Simulation summary

Crystal; Space group; Method; Remark; Formation energy from the elements [eV atom⁻¹]; observed
PtS; P42/mmc; SCAN; -; -0.6; formation enthalpy = -81.6 kJ/mol (cooperite)
Li₄ICl₃; Pm-3m; rev-vdW-DF2; doubtful: it includes the strain energy of another functional's geometry; -1.8; -
InGaNAs; Pmm2; PBE; doubtful: it includes the strain energy of another functional's geometry; 0.1; -
ZrNb₂C; P6₃/mmc; r2SCAN; -; -0.4; -
GaAl2P2As; I-4m2; SCAN; -; -0.6; -
TiHfC; R3m; r2SCAN+D3(BJ); -; -0.8; -
Sr2ZnP2; I4/mmm; PBEsol; -; -0.8; -
AgRu₂W; Fm-3m; WC; doubtful: it includes the strain energy of another functional's geometry; 0.4; -
Al₂CaGe₂; P-3m1; r2SCAN; -; -0.5; -
HfNb2N3; I4/mmm; PW91; -; -1.5; -
MgHgSe2; P3m1; PBEsol; -; -0.7; -
B3N2Sb; I-4m2; PBEsol; -; 0.0; -
Al₂CuTi; P-6m2; PBEsol; -; -0.2; -
AlInAsSb; P3m1; PBE; -; -0.2; -
Co₂RuTa; P4/mmm; PBEsol; -; -0.2; -
wurtzite cadmium sulfide; -; PBEsol; -; -0.6; formation enthalpy = -34.5 kcal/mol (α, wurtzite, 298 K)